Calculated properties

Compound & Symmetry & Case & Theory & Remark & Result \\
\hline
Sb2SSe2 & Pnnm & - & MACE-MPA-0 (machine-learned potential) & - & incompressibility 17 GPa \\
SrPb$_{2}$O$_{2}$F$_{2}$ & C2/m, no. 12 & - & HSE06 & - & calculated E$_{g}$^dir 3.439 eV \\
IrPtNiSi$_{3}$ & R3m, no. 160 & on the lattice of CoPtNiSi3 & SG4 & - & calculated bandgap energy 0.00 eV \\
SrAgPd$_{2}$Ga & I-4m2, no. 119 & - & PET-OMAD-S (machine-learned potential) & - & lowest q = 0 optical phonon frequency ν$_{opt}$ (minus sign if imaginary) 56.04 1/cm \\
Cd$_{4}$ZnS$_{3}$Se$_{2}$ & Imm2, no. 44 & - & Stillinger-Weber (force field) & - & shear modulus (VRH average) 34.48 GPa; Young's modulus (Voigt–Reuss–Hill average) 87.19 GPa; ν$_{VRH}$ 0.265; longitudinal wave velocity of the polycrystalline aggregate 4.574 km/s; aggregate shear-wave velocity V$_{S}$ 2.588 km/s; Debye temperature Θ$_{D}$ from the average sound velocity 293.8 K \\
Ta2PtPd & Amm2 & on the lattice of Zr2PtPd & HISS & - & calculated bandgap energy 0.00 eV \\
InAl$_{4}$As$_{4}$Sb & I-4m2, no. 119 & - & LAK & - & mean atomic volume 26.1 Å³ per atom \\
LaAu5 & P4/mmm & - & vdW-DF & - & E$_{f}$ -0.34 eV/atom \\
ZrPtGa & P6$_{3}$/mmc, no. 194 & - & BEEF-vdW & - & electronic DOS in a window of about ±0.2 eV centered on the Fermi energy 0.548 states/eV per atom \\
CsKPdO$_{2}$ & C2/m, no. 12 & - & PBEsol & doubtful & direction-averaged hole mass m$_{h}$ (harmonic mean) 1.580 m0 \\
BaSrZn$_{2}$SiAl & P3m1, no. 156 & - & r²SCAN & - & calculated density 4.230 g/cm³; average nearest-neighbor distance ⟨d$_{NN}$⟩ 2.817 Å; lattice parameter a 4.358 Å; c 9.803 Å; mean distance d$_{avg}$ of the 3 nearest atoms from the Al site 2.516 Å \\
Sr2Ir3Au & R-3m & - & PET-OMat-S (machine-learned potential) & - & lowest q = 0 optical phonon frequency ν$_{opt}$ (minus sign if imaginary) 34.77 1/cm \\
Ni$_{2}$VSi$_{3}$ & P-4m2, no. 115 & - & MVS & - & electronic DOS in a window of about ±0.4 eV centered on the Fermi energy 0.612 states/eV per atom \\
Rb$_{2}$SCl$_{4}$I$_{2}$ & I4/mmm, no. 139 & - & r²SCAN & - & calculated density 3.433 g/cm³; average nearest-neighbor distance ⟨d$_{NN}$⟩ 2.738 Å; lattice parameter a 8.085 Å; c 8.859 Å; mean distance d$_{avg}$ of the 4 nearest atoms from the S site 2.336 Å \\
BaCdOPo & P63mc & - & r2SCAN+rVV10 & - & E$_{f}$ -1.63 eV/atom \\
HfNb2TaC4 & Pmmm & - & PBEsol+DMFT & - & maximum long-time d-shell magnetic moment in the paramagnetic phase 0.026 μ_B; largest instantaneous d-shell moment m$_{inst}$ 1.650 μ_B; mass enhancement m*/m 1.036 \\